| formula | space group | functional | net moment [μB per atom] |
|---|---|---|---|
| Cu3In3Se4Br4 | #81 | DFT-r2SCAN | 0.00 |
| BaZnSbP | P4/nmm | r²SCAN+rVV10 | 0.00 |
| CoNiBe2 | #225 | DFT-r2SCAN | 0.00 |
| CsBeInF4 | #62 | r²SCAN+rVV10 | 0.00 |
| silicon mononitride | #36 | DFT-r2SCAN | 0.00 |
| stannous oxide | #62 | optB86b-vdW | 0.00 |
| CuZn2GaS4 | P-42m | DFT-r2SCAN | 0.00 |
| In2ZrSi3O9 | #176 | DFT-r2SCAN | 0.00 |
| NaRhF4 | Cmmm | r²SCAN+rVV10 | 0.00 |
| Zn3SbBr3 | Pm | r²SCAN+rVV10 | 0.00 |
| TlAu2Te2 | #139 | DFT-r2SCAN | 0.00 |
| lutetium pyrogermanate | #12 | DFT-r2SCAN | 0.00 |
| Li2ZnMo2N4 | #166 | DFT-PBEsol | 0.00 |
| SnBrF | P4/nmm | r²SCAN+rVV10 | 0.00 |
| LuAgPb | #186 | DFT-r2SCAN | 0.00 |
| ScZn2Ge | #123 | DFT-r2SCAN | 0.00 |